DFT results

NiAgCu2Al6 (space group Cm), (0 1 0) surface, 6.2 Å film / LDA / work function 4.6 eV
Ca2AgIn, (100) film, about 10 Å thick ({110} on the underlying cubic axes), with Sr for the outermost Ca / AM05 / work function 2.0 eV
Cr2Ta2C3 (space group C2/m), (0 0 1) surface, 9.7 Å film / HISS (remark: doubtful) / work function 3.9 eV
CoAuSn6 (space group R-3), (10-10) surface, 9.1 Å film / HSEsol (remark: doubtful: the cells may differ in a second way, such as a distortion that only some of them made, so their differences needn't come from the stated change) / work function 4.2 eV
Ca4IrZn (space group C2/c), (0 0 1) surface, 5.5 Å film / r2SCAN / work function 2.7 eV
YC (space group C2/m), (0 1 0) surface, 8.7 Å film / r2SCAN / work function 3.2 eV
Ti3TaW4 (space group Cmm2), (1 0 0) surface, 4.7 Å film / optB88-vdW / work function 3.8 eV
Cr2Rh3Zn (space group P4/mmm), (1 0 1) surface, 11.3 Å film / v2-sregTM (remark: doubtful) / work function 4.4 eV
TaNiSi (space group Pnma), (1 0 0) surface, 6.2 Å film / HSE06 / work function 4.8 eV
Nb4InC2P (space group P-6m2), (11-20) surface, 8.0 Å film / HSEsol / work function 3.8 eV
Mn3Fe4Co2Ni (space group Pmmm), (1 1 0) surface, 8.0 Å film / PBEsol (remark: doubtful) / work function 5.1 eV
BaCoSi2, (100) slab, about 10 Å thick (on the ordered crystal's own axes) / HSE06 / work function 3.1 eV
Ni2AgSn (space group Ama2), (1 0 0) surface, 6.6 Å film / HSE06 / work function 4.5 eV
Ag5Se (space group P-62m), (10-10) surface, 4.4 Å film / AM05 / work function 4.0 eV
CoAg (space group P3m1), (11-20) surface, 8.1 Å film / r2SCAN / work function 4.2 eV
TaGa2Al (space group I4/mmm), (1 0 0) surface, 7.6 Å film / HSE03 / work function 4.3 eV
MnFeAs (space group F-43m), (1 1 0) surface, 5.7 Å film / r2SCAN (remark: doubtful) / work function 4.0 eV
Ti3MoRh2 (space group P4/mmm), (110) surface, 8.8 Å film / PBEsol / work function 4.4 eV
BaPdP (space group I4_1md), (1 0 0) surface, 8.7 Å film / r²SCAN+SOC / work function 2.7 eV
MgOsO4 (space group Cmmm), (0 1 0) surface, 16.2 Å film / PBEsol / work function 5.7 eV
SrScP, (100) slab, about 10 Å thick (on the ordered crystal's own axes), with Zr for the outermost Sc / optB88-vdW / work function 3.5 eV
NbAu2 (space group P6/mmm), (10-10) surface, 16.0 Å film / LDA / work function 5.6 eV
Zr4FeGa (space group P4/mcc), (110) surface, 4.6 Å film / r2SCAN / work function 3.4 eV
HfTeSe4, Y(Hf) defect in a sheet, 16.7% Y / HSE06 (remark: doubtful) / work function 6.2 eV
Zr10Ga6N (space group P-31m), (11-20) surface, 8.1 Å film / BEEF-vdW / work function 4.4 eV
TaNbMoCr (space group F-43m), (1 1 0) surface, 8.9 Å film / r2SCAN / work function 4.6 eV
Be4B (space group P4/nmm), (1 0 0) surface, 6.7 Å film / HSE06 / work function 4.7 eV
Zr2NbAu (space group P4/mmm), (1 1 0) surface, 9.7 Å film / SCAN+rVV10 / work function 4.2 eV
HfZrC (space group P3m1), (11-20) surface, 8.2 Å film / r2SCAN / work function 3.2 eV
HfSn2S6, In substituting for Sn in a sheet, 1 in 8 / r2SCAN / work function 7.2 eV
TiFe2Rh (space group F-43m), (110) surface, 6.2 Å film / PBEsol (remark: doubtful) / work function 4.7 eV
BaGa3Al (space group I4mm), (1 0 0) surface, 9.1 Å film / N12 / work function 3.2 eV